Computed values

| Formula | Symmetry | Case | Functional | Remark | Electron affinity (EA) [eV] |
|---|---|---|---|---|---|
| lanthanum tantalate(001) surface | I4$_1$/a | slab thickness = 11.5 Å | vdW-DF2 | - | 3.13 |
| Nb$_3$SBr$_7$ | P3m1 | atomically thin sheet, 1 monolayer | HSE12s | doubtful | 4.96 |
| ruthenium monoboride(110) surface | I4$_1$md | slab thickness = 4.0 Å | DFT-HSE06 | - | 4.90 |
| KRhTe2 | P-3m1 | (10-10) surface, 14.1 Å film | DFT-HSE06 | - | 3.49 |
| ordered Mg$_{0.25}$Hg$_{0.25}$Zn$_{0.5}$Te(11$\bar{2}$0) surface | P3m1 | slab thickness = 11.0 Å | SCAN+rVV10 | - | 3.84 |
| Rb4KF5 | I4/m | (110) surface, 12.4 Å film | HISS | - | 0.48 |
| AuCaSrN(110) surface | Cmcm | slab thickness = 10.8 Å | HISS | - | 2.16 |
| Cd$_2$Cs$_2$OSe$_2$(010) surface | C2/m | slab thickness = 10.8 Å | r²SCAN+D4 | - | 2.49 |
| PtSn$_2$S$_6$ | R$\bar{3}$ | atomically thin sheet, thickness of 2 layers | TASK | - | 4.45 |
| Ga2AlN3 | C2221 | (110) surface, 12.7 Å film | DFT (LDA) | - | 5.82 |
| σ-nickel pyrophosphate(010) surface | - | slab thickness = 14.7 Å | DFT-r2SCAN | not the ground state | 5.03 |
| IrNaS$_2$(10$\bar{1}$0) surface | P$\bar{3}$m1 | slab thickness = 6.3 Å | HSEsol | - | 4.48 |
| ordered Sr$_{0.5}$Ca$_{0.5}$O$_2$(010) surface | C2/m | slab thickness = 4.7 Å | DFT-r2SCAN | - | 0.88 |
| Pb3SnS4 | C2/m | (010) surface, 4.1 Å film | r²SCAN+SOC | - | 3.38 |
| HfZrSSe3 | - | sheet | DFT-PBEsol | - | 5.18 |
| PbCa$_2$Br$_6$ | - | neutral missing bromine atom (next to 1 Ca and 2 Pb) in a sheet, supercell size: 27 atoms | DFT-r2SCAN | doubtful | 4.28 |
| Cu2CrSe4 | I-42m | sheet, 2 layers | HISS | - | 4.43 |
| SiAsS | - | neutral missing arsenic atom in a sheet, supercell size: 36 atoms | HSE12s | - | 4.77 |
| carbon(111) surface | Fd$\bar{3}$m | H-passivated thin film, t = 4.1 Å | optB88-vdW | - | 1.46 |
| Ba2NiN2 | I4/mmm | (001) surface, 18.9 Å film | DFT-r2SCAN | - | 0.84 |
| CdHg4SSe4 | Imm2 | (100) surface, 8.6 Å film | optB88-vdW | - | 4.78 |
| MgHg4SeTe4 | Imm2 | (010) surface, 4.6 Å film | DFT-r2SCAN | - | 4.01 |
| MgGa2GeN4 | I-42m | (100) surface, 11.4 Å film | mBEEF | - | 5.89 |
| Mo$_2$WS$_5$Te | - | neutral missing sulfur atom (site 5 of 5) in a sheet, supercell size: 27 atoms | TASK | doubtful | 3.98 |
| WRh$_2$O$_6$(001) surface | P4$_2$/mnm | slab thickness = 4.5 Å | rMS-RPBEl | - | 4.43 |
| In4AlPSb4 | Imm2 | (010) surface, 11.2 Å film | r²SCAN+SOC | - | 3.97 |
| ZnBaCl$_4$(001) surface | Pbcn | slab thickness = 6.8 Å | r²SCAN+D4 | - | 2.62 |
| NbAl$_2$KO$_6$(001) surface | C2/c | slab thickness = 11.3 Å | DFT (LDA) | - | 3.80 |
| ordered NaIn$_{0.5}$Ga$_{0.5}$Se$_2$(100) surface | I$\bar{4}$ | slab thickness = 10.1 Å | BEEF-vdW | - | 4.03 |
| InSn$_2$SbTe$_5$ | P2$_1$ | atomically thin sheet, thickness of 2 layers | DFT-r2SCAN | - | 3.60 |
| Ba$_4$SbTe$_2$Cl(100) surface | I4/mmm | slab thickness = 3.4 Å | DFT-r2SCAN | - | 1.82 |
| Zn$_2$MgSSe$_2$(11$\bar{2}$0) surface | P3m1 | slab thickness = 6.0 Å | HSEsol | - | 3.26 |